DFT results

BiSb2Te4 [R-3m], neutral Sb-on-Te antisite (3-fold site), 28-atom cell
functional: rVV10
remark: doubtful
density of states within about 0.4 eV of the Fermi level: 0.417 states/eV per atom